iron beryllium silicide Fe₃Be₂Si₃ [P4/mmm, No. 123]
functional: DFT-PBEsol
net magnetic moment: 0.0 μB per atom

Li₃BO [P3̄m1, No. 164]
functional: DFT (r2SCAN)
net magnetic moment: 0.0 μB per atom

SmBiV₂W₂O₁₂ [P2₁, No. 4]
functional: r2SCAN+U
remark: 4f moments left out
net magnetic moment: 0.2 μB per atom

zinc-blende beryllium selenide [F4̄3m, No. 216]
functional: r2SCAN+rVV10
net magnetic moment: 0.0 μB per atom

lanthanum nickel sulfide La₃Ni₂S₇ [I4/mmm, No. 139]
functional: DFT (r2SCAN)
net magnetic moment: 0.0 μB per atom

MgHf₂RhPd₂Sb₃ [P3m1, No. 156]
functional: DFT (r2SCAN)
net magnetic moment: 0.0 μB per atom

Ba₂Nb₅V₃O₁₁N [Amm2, No. 38]
functional: DFT (r2SCAN)
net magnetic moment: 0.0 μB per atom

lithium vanadium molybdenum nitride LiVMoN₃ [P6₃mc, No. 186]
functional: DFT (r2SCAN)
remark: the magnetic order is undecided
net magnetic moment: 0.0 μB per atom

AlSbSe [Pm, No. 6]
functional: r2SCAN+rVV10
net magnetic moment: 0.0 μB per atom

mercury sulfide [Pa3̄, No. 205]
functional: HSEsol
net magnetic moment: 0.0 μB per atom

beryllium aluminum oxide Be₄Al₂O₇ [R3m, No. 160]
functional: DFT (r2SCAN)
net magnetic moment: 0.0 μB per atom

lanthanum copper oxide LaCu₃O₄ [Pm3̄n, No. 223]
functional: DFT (r2SCAN)
net magnetic moment: 0.0 μB per atom

AlGe₈Sb [Pmn2₁, No. 31]
functional: r2SCAN+rVV10
net magnetic moment: 0.0 μB per atom

Rb₃KLi₂Y₂(O₂)F₁₀ [C2/c, No. 15]
functional: r2SCAN+rVV10
net magnetic moment: 0.0 μB per atom

cadmium gallium telluride Cd₉Ga₄Te₁₁ [Pmm2, No. 25]
functional: r2SCAN+rVV10
net magnetic moment: 0.0 μB per atom

CsAuSi2Cl6 [Pa-3]
functional: DFT (r2SCAN)
net magnetic moment: 0.0 μB per atom

intermetallic AuBe₂ [P6₃/mmc, No. 194]
functional: DFT (r2SCAN)
net magnetic moment: 0.0 μB per atom

intermetallic BaSrPb [Pnma, No. 62]
functional: DFT (r2SCAN)
net magnetic moment: 0.0 μB per atom

GeAsPo₃ [P2₁/m, No. 11]
functional: DFT (r2SCAN)
net magnetic moment: 0.0 μB per atom

rhodium antimonide Rh₂Sb [Pnma, No. 62]
functional: DFT (r2SCAN)
net magnetic moment: 0.0 μB per atom

mercury indium telluride HgIn₂Te₄ [P2₁2₁2₁, No. 19]
functional: r2SCAN+rVV10
net magnetic moment: 0.0 μB per atom

intermetallic Li₂CuSn [F4̄3m, No. 216]
functional: DFT (r2SCAN)
net magnetic moment: 0.0 μB per atom

Ca3Al2Sb4 [C2/c]
functional: DFT (r2SCAN)
net magnetic moment: 0.0 μB per atom

scandium tin oxide Sc₅Sn₃O [P6₃/mcm, No. 193]
functional: r2SCAN+rVV10
net magnetic moment: 0.0 μB per atom